With DFT-r2SCAN, we obtain for Ho2O7Ti2 pyrochlore an electron effective mass m* of 1.30 m₀. With r²SCAN+rVV10, we obtain for HgLi2SiTe4 in I-42m an electron effective mass m* of 0.18 m₀. Calculations on Mg2Ti4O9 in P-3c1 with r²SCAN+U yield an electron effective mass m* of 6.10 m₀. Calculations on Br5MnNaPb in C2/c with r²SCAN+U+rVV10 yield an electron effective mass m* of 1.30 m₀. Calculations on USbS4 in P2/m with r²SCAN+rVV10 yield an electron effective mass m* of 9.10 m₀. With DFT-r2SCAN, we obtain for Hf2NiRuSb2 in I-42d an electron effective mass m* of 0.74 m₀. With r²SCAN+U, we obtain for CoNd2O14S2Te2 in P-1 an electron effective mass m* of 17.00 m₀. Calculations on LiO3RaY in Cmcm with DFT-r2SCAN yield an electron effective mass m* of 0.53 m₀. Calculations on SrAg2GeSe2S2 in C2 with DFT-r2SCAN yield an electron effective mass m* of 0.26 m₀. With DFT-r2SCAN, we obtain for Pb3(PO4)2 in C2/c an electron effective mass m* of 0.72 m₀. Calculations on NiCr(PO4)2 in P1 with r²SCAN+U yield an electron effective mass m* of 16.00 m₀. With r²SCAN+rVV10, we obtain for ClHIU in R3m an electron effective mass m* of 2.70 m₀. Calculations on InTeI in P21/c with r²SCAN+rVV10 yield an electron effective mass m* of 0.62 m₀. Calculations on BaMn2NP in Cmcm with DFT-r2SCAN yield an electron effective mass m* of 0.87 m₀. With DFT-r2SCAN, we obtain for KLiCeO3 in P21/m an electron effective mass m* of 32.00 m₀. Calculations on AuBr2K3 in I4/mmm with r²SCAN+rVV10 yield an electron effective mass m* of 0.57 m₀. With DFT-r2SCAN, we obtain for Cu2CdGeSe2S2 in Fmm2 an electron effective mass m* of 0.12 m₀. With DFT-r2SCAN, we obtain for LuAg2ScO4 in P-3m1 an electron effective mass m* of 0.58 m₀. With DFT-r2SCAN, we obtain for double perovskite Ba2EuNbO6 in Fm-3m an electron effective mass m* of 6.50 m₀. Calculations on BiK3Sc2Se6 in C2/m with r²SCAN+rVV10 yield an electron effective mass m* of 1.70 m₀. Calculations on F6K2Zr in Cmcm with DFT-r2SCAN yield an electron effective mass m* of 32.00 m₀. Calculations on FePTe in P21/c with DFT-r2SCAN yield an electron effective mass m* of 1.80 m₀. With r²SCAN+rVV10, we obtain for C13H19NO3 in P-1 an electron effective mass m* of 4.00 m₀. Calculations on C28H22Cl4N2Pt in P-1 with r²SCAN+rVV10 yield an electron effective mass m* of 38.00 m₀. With r²SCAN+rVV10, we obtain for Br2ClNd in Cmcm an electron effective mass m* of 1.20 m₀. With r²SCAN+rVV10, we obtain for Sr6N3I2Cl in P-3m1 an electron effective mass m* of 0.56 m₀. Calculations on As2Fr2S6Sn in P-3m1 with r²SCAN+rVV10 yield an electron effective mass m* of 0.25 m₀. With r²SCAN+rVV10, we obtain for C16H16I2O14Zn2 in C2 an electron effective mass m* of 30.00 m₀. Calculations on Mg2RaSe3 in Immm with r²SCAN+rVV10 yield an electron effective mass m* of 0.42 m₀. With r²SCAN+U, we obtain for Mg2VF6 in P42/mnm an electron effective mass m* of 0.55 m₀. Calculations on HgS4SiTl2 in I-42m with r²SCAN+rVV10 yield an electron effective mass m* of 0.47 m₀. With DFT-r2SCAN, we obtain for Cs2Np2O7 in C2/m an electron effective mass m* of 3.70 m₀.